Crystal & Symmetry & System & Functional & Result \\
\hline
3R-Y$_2$Ni$_7$ & - & - & r2SCAN meta-GGA & mean atomic volume 13.8 Å3/atom \\
monoclinic Ga$_2$S$_3$ & Cc & substitutional Au on the Ga site (site 1 of 2), substitution level 1/24 & HSE06 hybrid DFT & ΔE$_{sub}$ 3.89 eV \\